Simulation summary

Calculations on Pd2BaO3 (I4_1/amd) (evaluated at temperature T = 300 K) with r2SCAN meta-GGA yield a frequency below which phonons contribute 50% of κ_L in 100 nm grains of 159 cm-1 and a frequency below which phonons contribute 90% of κ_L in 100 nm grains of 312 cm-1.